Simulation summary

1. GeSeS (Pmmn): r²SCAN+rVV10 atomic volume 23.9 Å³ per atom
2. Y3Co3Si7 (Amm2): r2SCAN theoretical bandgap 0.00 eV